Calculated properties

rev-vdW-DF2 predicts that the reaction H2* → 2 H* on Al/Ir-terminated IrAl(110) precovered with 8.8 CH3 per nm² (1.02 nm² cell) (remark: the barrier may be too low, as DFT didn't follow the whole path) has a H···H distance in the TS, breaking bond of 1.18 angstrom, a modulus of the imaginary harmonic frequency of the transition structure on a rigid slab of 656 1/cm, a net adsorbate charge at the transition state from Bader analysis of -0.51 e and a zero-point energy contribution to the forward activation barrier of 0.03 eV.